Calculated properties

* Sr4As2Se (I-42d): r²SCAN compression modulus 39 GPa